First-principles data

| Formula | Symmetry | Case | Functional | Remark | Result |
|---|---|---|---|---|---|
| TaTi2Si3 | P2/m | (100) surface, 5.6 Å film | HSE06 | doubtful: it includes the strain energy of another functional's geometry | surface energy 1.84 J/m2 |
| LaRuNAs(100) | P4/nmm, #129 | d_slab = 6.1 Å | BLYP | - | work function 2.74 eV |
| Mg2FeTaO6 | R3, #146 | Cl_{O} (site 1 of 2), Cl doping level: 2.38% | r²SCAN+rVV10 | not the ground state | calculated widest gap near the Fermi level 1.774 eV; calculated gap between filled and empty levels 0.000 eV |
| BaInP | Pnma, #62 | - | PBEsol+D3 | - | density of states within about 0.4 eV of the Fermi level 0.233 states/eV per atom |
| Ba2AgCu(11-20) | R3m, #160 | d_slab = 9.2 Å | PET-OMat-S (machine-learned potential) | - | surface energy 0.37 J/m2 |
| ZrTi5C6 | P-3m1 | neutral C vacancy (site 2 of 3), 48-atom cell | LDA | - | density of states within about 0.4 eV of the Fermi level 0.210 states/eV per atom |
| wurtzite-stannite Cu2CdGeS4 | Pmn2_1, #31 | Au_{Cd}, sublattice concentration 1/4 | PBEsol | - | substitution energy 1.51 eV |
| HfIrSn | F-43m, #216 | - | r2SCAN | - | volume 21.2 Å³/atom |